At the PBEsol level, SrLaCu2Sb2 (space group P-3m1, trigonal) (remark: without LO-TO splitting) shows a highest optical phonon frequency at Γ of 206 cm⁻¹. At the MACE-MPA-0 (machine-learned potential) level, Mn2Bi3 (space group R-3c, rhombohedral) (remark: without LO-TO splitting) shows a highest optical phonon frequency at Γ of 199 cm⁻¹. According to PET-OMat-S (machine-learned potential), Ti5CrN6 (space group C2/m, monoclinic) (remark: not the ground state; without LO-TO splitting) has a highest optical phonon frequency at Γ of 596 cm⁻¹. According to PBEsol, Al4PAs2Sb (space group I-42m) (remark: without LO-TO splitting) has a highest optical phonon frequency at Γ of 408 cm⁻¹. According to PET-OMat-S (machine-learned potential), Sc2HfIn (space group P4/mmm, tetragonal) (remark: without LO-TO splitting) has a highest optical phonon frequency at Γ of 196 cm⁻¹. According to PBEsol, RbNaHgF6 (space group P312, trigonal) (remark: without LO-TO splitting) has a highest optical phonon frequency at Γ of 444 cm⁻¹. According to PET-MAD-S 1.6 (machine-learned potential), YRuSb2 (space group P4/nmm, tetragonal) (remark: without LO-TO splitting) has a highest optical phonon frequency at Γ of 240 cm⁻¹. At the PBEsol level, HgZn2S3 (space group P3m1, trigonal) (remark: without LO-TO splitting) shows a highest optical phonon frequency at Γ of 335 cm⁻¹. At the PET-OMat-S+D3(BJ) (machine-learned potential) level, Hf2TiS5Se (space group Cm, monoclinic) (remark: without LO-TO splitting) shows a highest optical phonon frequency at Γ of 340 cm⁻¹. At the PET-MAD-S 1.6 (machine-learned potential) level, CaScSe2 (space group R-3m, rhombohedral) (remark: without LO-TO splitting) shows a highest optical phonon frequency at Γ of 238 cm⁻¹. At the PBEsol level, MgAg2Cu (space group I-4m2, tetragonal) (remark: without LO-TO splitting) shows a highest optical phonon frequency at Γ of 255 cm⁻¹. According to rev-vdW-DF2, Nb2CSe2 (space group R-3m, rhombohedral) (remark: without LO-TO splitting) has a highest optical phonon frequency at Γ of 567 cm⁻¹.